Simulation summary

Crystal  Case  Theory  Remark  Result
C₆H₆* dissociation to cyclo[CCHCHCHCHCH]* and H* over Ir(111)  -  harmonic transition-state theory on RPBE//rev-vdW-DF2  -  log10(k_1/s⁻¹), forward step, T = 200 °C 1.6; log10(k_1/s⁻¹), forward step, T = 300 °C 3.7; log10(k_1/s⁻¹), forward step, T = 400 °C 5.2; common logarithm of the rate constant of the back reaction in s⁻¹ per site, at 300 °C and unit coverages 7.4; log10 of the reaction probability per incident gas molecule at 300 °C -10.2
protonation of adsorbed acac by CH₃OH* to form Hacac* and CH₃O* on Ru(10-11)  Hacac: acetylacetone (enol), acac: acetylacetonate  harmonic transition-state theory on rev-vdW-DF2  this method missed its lab check on barriers  common logarithm of the rate constant of the forward reaction in s⁻¹ per site, at 200 °C and unit coverages 7.9; common logarithm of the rate constant of the forward reaction in s⁻¹ per site, at 300 °C and unit coverages 8.7; common logarithm of the rate constant of the forward reaction in s⁻¹ per site, at 400 °C and unit coverages 9.2; common logarithm of the rate constant of the back reaction in s⁻¹ per site, at 300 °C and unit coverages 8.6
loss of O from cyclo[CH(O)CHCHCHCHCH](a) to yield C₆H₆(a) + O(a) on Rh(111)  -  harmonic transition-state theory on rev-vdW-DF2  this method missed its lab check on barriers  log10(k_1/s⁻¹), forward step, T = 200 °C 5.9; log10(k_1/s⁻¹), forward step, T = 300 °C 7.1; log10(k_1/s⁻¹), forward step, T = 400 °C 8.0; common logarithm of the rate constant of the back reaction in s⁻¹ per site, at 300 °C and unit coverages -2.0
decomposition of adsorbed Ta(NH₃)Cl₄ to adsorbed Ta(NH₂)Cl₄ and adsorbed H on the nitrogen-terminated (10-11) face of ε-TaN  -  harmonic transition-state theory on r2SCAN+rVV10//rev-vdW-DF2  the same calculation in rev-vdW-DF2 missed its lab check on barriers  log10(k_1/s⁻¹), forward step, T = 200 °C 2.2; log10(k_1/s⁻¹), forward step, T = 300 °C 4.1; log10(k_1/s⁻¹), forward step, T = 400 °C 5.4
hydrogen loss from adsorbed SiHF₂ (SiHF₂* → SiF₂* + H*) on the Ni/Si-terminated NiSi(010) slab with bulk axes b < a < c  -  harmonic transition-state theory on r2SCAN+rVV10//rev-vdW-DF2  the same calculation in rev-vdW-DF2 missed its lab check on barriers  log10(k_1/s⁻¹), forward step, T = 200 °C 11.0; log10(k_1/s⁻¹), forward step, T = 300 °C 11.4; log10(k_1/s⁻¹), forward step, T = 400 °C 11.7; common logarithm of the rate constant of the back reaction in s⁻¹ per site, at 300 °C and unit coverages 6.6
dissociation step *CH₂C → *CH₂ + *C on the Al-terminated (110) facet of Al₃Ta  -  harmonic transition-state theory on rev-vdW-DF2  this method missed its lab check on barriers  log10(k_1/s⁻¹), forward step, T = 200 °C -5.7; log10(k_1/s⁻¹), forward step, T = 300 °C -2.4; log10(k_1/s⁻¹), forward step, T = 400 °C -0.1; common logarithm of the rate constant of the back reaction in s⁻¹ per site, at 300 °C and unit coverages 5.0
surface step SiH₄* + Br* ⟶ SiH₃* + HBr* on tetragonal WSi₂(112) terminated by Si  -  harmonic transition-state theory on rev-vdW-DF2  this method missed its lab check on barriers  common logarithm of the rate constant of the forward reaction in s⁻¹ per site, at 200 °C and unit coverages -2.0; common logarithm of the rate constant of the forward reaction in s⁻¹ per site, at 300 °C and unit coverages 0.3; common logarithm of the rate constant of the forward reaction in s⁻¹ per site, at 400 °C and unit coverages 2.0; common logarithm of the rate constant of the back reaction in s⁻¹ per site, at 300 °C and unit coverages 6.8
step MoH* + H* ⟶ H₂* + Mo* on the Mo(111) slab  -  harmonic transition-state theory on RPBE//rev-vdW-DF2  a lower minimum lies just before the saddle; only an estimate, as no saddle converged  common logarithm of the rate constant of the forward reaction in s⁻¹ per site, at 200 °C and unit coverages 2.7; common logarithm of the rate constant of the forward reaction in s⁻¹ per site, at 300 °C and unit coverages 4.7; common logarithm of the rate constant of the forward reaction in s⁻¹ per site, at 400 °C and unit coverages 6.1
cleavage of hydrogen from surface-bound (CH₃)₃CNH₂, with (CH₃)₃CNH and H both staying adsorbed, on Mo₃Si(110) terminated by silicon  -  harmonic transition-state theory on optB88-vdW//rev-vdW-DF2  the same calculation in rev-vdW-DF2 missed its lab check on barriers  log10(k_1/s⁻¹), forward step, T = 200 °C 1.5; log10(k_1/s⁻¹), forward step, T = 300 °C 3.6; log10(k_1/s⁻¹), forward step, T = 400 °C 5.1; common logarithm of the rate constant of the back reaction in s⁻¹ per site, at 300 °C and unit coverages 3.9; log10 of the reaction probability per incident gas molecule at 300 °C -3.2
cyclo[CH(SiH)CHCHCHCH]* → cyclo[CH(Si)CHCHCHCH]* + H* on Ru/Si-terminated CsCl-type RuSi(110)  -  harmonic transition-state theory on r2SCAN+rVV10//rev-vdW-DF2  the same calculation in rev-vdW-DF2 missed its lab check on barriers  log10(k_1/s⁻¹), forward step, T = 200 °C 5.8; log10(k_1/s⁻¹), forward step, T = 300 °C 7.2; log10(k_1/s⁻¹), forward step, T = 400 °C 8.1; common logarithm of the rate constant of the back reaction in s⁻¹ per site, at 300 °C and unit coverages 10.1
the reaction Co(CH2CHCH2)(CO)3* → Co(CO)3* + CH2CHCH2* on Si-terminated CoSi2(111)  -  harmonic transition-state theory on optB88-vdW//rev-vdW-DF2  the same calculation in rev-vdW-DF2 missed its lab check on barriers; an adsorbed state has a lower form, perhaps behind a barrier; DFT didn't follow the whole path  log10(k_1/s⁻¹), forward step, T = 200 °C 3.6; log10(k_1/s⁻¹), forward step, T = 300 °C 5.2; log10(k_1/s⁻¹), forward step, T = 400 °C 6.3
decomposition of adsorbed Ti(NH₃)I₄ to adsorbed TiI₄ and adsorbed NH₃ on N/Ti-terminated TiN(100)  -  harmonic transition-state theory on rev-vdW-DF2  this method missed its lab check on barriers; no saddle, and the path may rise further  log10(k_1/s⁻¹), forward step, T = 200 °C -5.2; log10(k_1/s⁻¹), forward step, T = 300 °C -1.7; log10(k_1/s⁻¹), forward step, T = 400 °C 0.8